Simulation summary

SnGeC₂ (No. 156), Al_{Ge} (site 2 of 2), on 1 of 8 sublattice sites by PBE+D3(BJ) → calculated widest gap near the Fermi level 1.431 eV, calculated gap between filled and empty levels 0.000 eV
Al₄AsSb₃ (No. 8) by revTPSS → calculated widest gap near the Fermi level 0.928 eV, calculated gap between filled and empty levels 0.928 eV
Ge₃SiO₈ (No. 65) by r2SCANh → calculated widest gap near the Fermi level 3.876 eV, calculated gap between filled and empty levels 3.876 eV
Al₆GaScN₈ (No. 12) by WC → calculated widest gap near the Fermi level 2.566 eV, calculated gap between filled and empty levels 2.566 eV